Crystal & Symmetry & Case & Theory & Result \\
\hline
rocksalt vanadium carbide & - & [110]–[001] shear strain: +1.12% & PET-OMat-S (machine-learned potential) & frequency of the lowest Γ-point optical mode (negative values denote imaginary frequencies) 559.1 cm^-1 \\
InNi & #191 & fixed CuIn cell & GGA-PBEsol & frequency of the lowest Γ-point optical mode (negative values denote imaginary frequencies) 74.55 cm^-1 \\
GaZrSi$_{2}$ & #139 & - & r²SCAN & frequency of the lowest Γ-point optical mode (negative values denote imaginary frequencies) 75.03 cm^-1 \\
K2ThCu2S4 & C2/m & +1.5% biaxial strain in the (100) plane, other dimensions held & r²SCAN & frequency of the lowest Γ-point optical mode (negative values denote imaginary frequencies) 67.28 cm^-1; mean high-frequency relative permittivity 5.239; directionally averaged long-wavelength refractive index 2.289 \\
SnIrCa & #129 & at p = 4.5 GPa & GGA-PBEsol & frequency of the lowest Γ-point optical mode (negative values denote imaginary frequencies) 90.17 cm^-1 \\
TaZrScO$_{6}$ & #102 & - & MACE-MPA-0+D3(BJ) (machine-learned potential) & frequency of the lowest Γ-point optical mode (negative values denote imaginary frequencies) 60.00 cm^-1 \\
2H-tantalum disulfide & - & - & BEEF-vdW & frequency of the lowest Γ-point optical mode (negative values denote imaginary frequencies) 14.50 cm^-1 \\
Al$_{4}$NAs$_{3}$ & #38 & - & SevenNet-0 (machine-learned potential) & frequency of the lowest Γ-point optical mode (negative values denote imaginary frequencies) 72.46 cm^-1 \\
Co$_{4}$Eu$_{2}$AsP$_{3}$ & #38 & - & GGA-PBEsol & frequency of the lowest Γ-point optical mode (negative values denote imaginary frequencies) 111.0 cm^-1 \\
Ca2PtO4 & Pbam & - & vdW-DF-cx & frequency of the lowest Γ-point optical mode (negative values denote imaginary frequencies) 96.29 cm^-1 \\
Nb3Sc2Zn & P4/mmm & on the lattice of Zr3Sc2Zn & r²SCAN & frequency of the lowest Γ-point optical mode (negative values denote imaginary frequencies) 81.57 cm^-1 \\
Bi$_{4}$CaSr$_{3}$K$_{2}$Rb$_{2}$ & #42 & - & GGA-PBEsol & frequency of the lowest Γ-point optical mode (negative values denote imaginary frequencies) 31.61 cm^-1 \\